DFT-HSE06 predicts that Mg6S5Se (space group C2/m) has an a of 6.419 Å, a b lattice parameter of 11.12 Å and a unit-cell edge length c of 6.417 Å.
r2SCAN+SOC gives the neutral H interstitial in PdLa2Ge2 (space group C2/m) (30 atoms/cell) an electronic density of states near the Fermi level (within about 0.4 eV) of 0.491 states/eV per atom.
MS-PBEl predicts that the neutral O vacancy (site 3 of 6) in ScYLa2O6 (space group Pm) (30 atoms/cell) has a computed largest energy gap near the Fermi level of 2.702 eV and a computed electronic gap between occupied and empty levels of 1.138 eV.
rev-vdW-DF2 predicts that MgSbSe3 (space group R-3) has a volume of 26.6 Å³ per atom.
r2SCAN+D3(BJ) predicts that Sc2S3 (space group P-3m1) has a volume of 21.4 Å³ per atom.
WC predicts that Al4NiCoRu2 (space group P4/mmm) has an electronic density of states near the Fermi level (within about 0.4 eV) of 0.311 states/eV per atom.
AM05 gives the neutral Mg vacancy in Au2Mg2Ca (space group P4/mmm) (30-atom supercell, referenced to the pure elements) (remark: doubtful: it includes the strain energy of another functional's geometry) a formation energy E_f of 0.99 eV.
HSE12s predicts that InRbBr2 (space group C2/c) has a computed band gap of 2.61 eV.
DFT-HSE06 predicts that ordered SnS1.5Se0.25Te0.25 (space group R3m) has a computed band gap of 0.85 eV.
DFT-r2SCAN gives Al2BaGe2 (1 0 1) (space group I4/mmm) (8.1 Å slab) (remark: doubtful: it includes the strain energy of another functional's geometry) a γ_surf of 0.68 J/m².
rVV10 gives a 2D sheet of SnWS4 (space group Cm) (3-layer stack) a work function Φ of 6.01 eV.
optPBE-vdW predicts that SnZnYb (space group P63mc) (remark: doubtful: it includes the strain energy of another functional's geometry) has a formation enthalpy of -0.60 eV/atom.
LDA (VWN) predicts that Hf2CuGe (space group P21/m) has an electronic density of states near the Fermi level (within about 0.2 eV) of 0.801 states/eV per atom.
DFT (LDA) gives SbAsP6 (space group R3) a B0 of 45 GPa.
DFT-PBEsol predicts that GaAuZr4N2 (11-20) (space group P-6m2) (6.5 Å slab) has a work function Φ of 3.16 eV.
DFT (LDA) gives rock salt AgCl (0 0 1) (16.3 Å slab) a computed direct band gap of 2.019 eV. In experiments on bulk AgCl (Fm-3m), the smallest direct gap is 5.15 eV.